PBEsol run on PtNi2Cu3Al6 in P4mm, no. 99, palladium on the nickel site (site 1 of 2), substitution level 1/8 finished: N(E) within ~0.4 eV of EF = 0.260 states/eV per atom
r2SCAN+SOC run on Ru5AuGa6 in Immm, no. 71, neutral gallium monovacancy (next to 1 Au, 6 Ga and 7 Ru), 24-atom supercell finished: N(E) within ~0.4 eV of EF = 0.740 states/eV per atom
r2SCAN run on HfTa7C8 in P2/m, neutral Ta vacancy (site 1 of 5), 32-atom cell finished: N(E) within ~0.4 eV of EF = 0.270 states/eV per atom
vdW-DF2 run on In7AsSb6 in Cm, no. 8 finished: N(E) within ~0.4 eV of EF = 0.080 states/eV per atom
r2SCAN run on CaTi2O4 in Cmcm, Mg substituting for Ca, 1 in 6 finished: N(E) within ~0.4 eV of EF = 0.417 states/eV per atom
HSE06 run on Al2PAs in P4/mmm, no. 123 finished: N(E) within ~0.4 eV of EF = 0.267 states/eV per atom
r2SCAN run on Mg4La4Bi3SbO2 in Amm2, no. 38 finished: N(E) within ~0.4 eV of EF = 0.437 states/eV per atom, excess enthalpy over a mechanical mixture of I4/mmm Mg2La2Sb2O and I4/mmm Mg2La2Bi2O = 1.087 meV atom⁻¹
PBEsol run on CoSn2 in I4/mcm, no. 140, gold on the cobalt site, substitution level 1/8 finished: N(E) within ~0.4 eV of EF = 0.518 states/eV per atom
HSE12s run on Hf6BGe2 in P31m, no. 157, tungsten on the hafnium site (14-fold site), substitution level 1/18 finished: N(E) within ~0.4 eV of EF = 0.330 states/eV per atom
rev-vdW-DF2 run on 6R-TaSe2 in R3m, P substituting for Se (site 4 of 4), 25% P finished: N(E) within ~0.4 eV of EF = 0.429 states/eV per atom
r2SCAN+rVV10 run on TiTaIr2Co4 in Pmm2, no. 25, neutral cobalt monovacancy (site 2 of 4), 32-atom supercell finished: N(E) within ~0.4 eV of EF = 0.710 states/eV per atom, degree of spin polarisation around EF = -53.74 %, net spin magnetisation per cell = 15.75 μ_B, max. atomic spin moment ms = 1.332 μ_B
HSE06 run on BaRu2Ge2 in Fddd, no. 70, neutral germanium monovacancy, 30-atom supercell finished: N(E) within ~0.4 eV of EF = 0.255 states/eV per atom
LDA run on Y2Sc4Ge3O2 in I4/mmm, neutral Y vacancy, 33-atom cell finished: N(E) within ~0.4 eV of EF = 0.428 states/eV per atom
MS-B86bl run on ScZr4 in C2/m, no. 12 finished: N(E) within ~0.4 eV of EF = 1.431 states/eV per atom
r2SCAN+SOC run on TiRu5Al4 in P4/mmm, neutral Al vacancy (site 2 of 2), 40-atom cell finished: N(E) within ~0.4 eV of EF = 0.731 states/eV per atom
LDA run on NbSi4C5 in I-4m2, Ge substituting for C (site 2 of 3), 1 in 25 finished: N(E) within ~0.4 eV of EF = 0.285 states/eV per atom
HSE06 run on NbMo7 in R-3m, no. 166, tantalum on the niobium site, substitution level 1/4 finished: N(E) within ~0.4 eV of EF = 0.402 states/eV per atom
HSE06 run on Ni2Ge in P63/mmc, Zr substituting for Ni (14-fold site), 1 in 24 finished: N(E) within ~0.4 eV of EF = 0.358 states/eV per atom
r2SCAN+rVV10+SOC run on RuO2 in P42/mnm, no. 136, cadmium on the ruthenium site, with 12.5% cadmium (remark: doubtful: the average over energy may be far from the value at the Fermi level itself, and can even change the other way) finished: N(E) within ~0.4 eV of EF = 0.561 states/eV per atom
r2SCAN-L run on SrZn4Si3 in P4/mmm, no. 123 finished: N(E) within ~0.4 eV of EF = 0.213 states/eV per atom
r2SCAN run on TaSn2PtSe8 in Pm, neutral Se vacancy (site 6 of 8), 36-atom cell finished: N(E) within ~0.4 eV of EF = 0.221 states/eV per atom
AM05 run on ZrPd2Si2 in I4/mmm, no. 139 finished: N(E) within ~0.4 eV of EF = 0.518 states/eV per atom
PBEsol run on beta-MoB2 in R-3m, Ni substituting for Mo, 1 in 8 finished: N(E) within ~0.4 eV of EF = 0.369 states/eV per atom
r2SCAN+SOC run on ScNb2Rh9 in P4/mmm, no. 123 finished: N(E) within ~0.4 eV of EF = 0.760 states/eV per atom
r2SCAN run on MnIr2Co in P4/mmm, V substituting for Mn, 1 in 8 (remark: doubtful: the cells may be in different spin or electronic states, so their differences needn't come from the stated change) finished: N(E) within ~0.4 eV of EF = 0.882 states/eV per atom, degree of spin polarisation around EF = 20.68 %, net spin magnetisation per cell = 23.69 μ_B
r2SCAN run on Mn3PtN in P-4m2, no. 115, neutral platinum monovacancy, 40-atom supercell finished: N(E) within ~0.4 eV of EF = 0.420 states/eV per atom, degree of spin polarisation around EF = -2.02 %, net spin magnetisation per cell = 0.487 μ_B, max. atomic spin moment ms = 3.511 μ_B
OFR2 run on Pt5Zn3 in Cmmm, no. 65, mercury on the zinc site (next to 8 Pt and 4 Zn), with 16.7% mercury finished: N(E) within ~0.4 eV of EF = 0.546 states/eV per atom
PBEsol run on Sr3MgIn in C2/c, no. 15, tin on the indium site, substitution level 1/6 finished: N(E) within ~0.4 eV of EF = 0.712 states/eV per atom
HSE06 run on HfCu2Si2 in I4/mmm, no. 139, lead on the silicon site, substitution level 1/10 finished: N(E) within ~0.4 eV of EF = 0.244 states/eV per atom
optB88-vdW run on Ca2Cu3ZnGa4 in P-4m2, no. 115, germanium on the gallium site (site 3 of 3), substitution level 1/16 finished: N(E) within ~0.4 eV of EF = 0.403 states/eV per atom
LDA run on V2ReMoS8 in Pmm2, neutral S vacancy (next to 2 Re and 1 V), 24-atom cell finished: N(E) within ~0.4 eV of EF = 0.415 states/eV per atom
rVV10 run on TaWS2Te2 in P3m1, no. 156, antimony on the tellurium site (site 2 of 4), substitution level 1/12 (remark: doubtful: the average over energy may be far from the value at the Fermi level itself, and can even change the other way) finished: N(E) within ~0.4 eV of EF = 0.520 states/eV per atom